Computed values

- Ge-O bond rupture in Ge(OH)3-OH by H2O2 that retains its O-O bond, in aqueous solution, 3 extra explicit H2O, [etchant] = 1 M, associative pathway: PBE0-D3(BJ)/SMD//B3LYP-D4 (remark: this method missed its lab check; in ωB97M-V/SMD it lies below a neighboring minimum, so is no barrier from that side) Gibbs energy of the first transition state relative to the separated reactants (Ge-O forms and H transfer, 25 °C) 46.9 kJ/mol